DFT results

r²SCAN run on Y2Al2Ge (Cmcm) finished: ε_2 at 3 eV excluding the intraband (Drude) term = 15, ε_2 at 5 eV excluding the intraband (Drude) term = 9.6